Computed values

Compound  Space group  Case  Method  Remark  Interstitial Cl–vacancy binding energy without zero-point correction (positive = attractive) [eV]  Energy released when the vacancy captures an interstitial Cl atom (positive if exothermic, with r²SCAN zero-point correction) [eV]
Ni<sub>2</sub>Si  Pnma  chlorine trapped by the nickel vacancy, the lowest of the inequivalent Ni sites, Cl next to 8 Ni, one Si atom moved from its own site to a site of Ni  r2SCAN+rVV10 on rescaled r2SCAN geometries  not checked against measurements; the small cell strains the interstitial, raising its energy; includes the vacancy's move to another kind of site  2.39  2.40